With r2SCAN meta-GGA, we obtain for Ca2SnO2S2 (C2/m) an average volume per atom of 18 A^3/atom.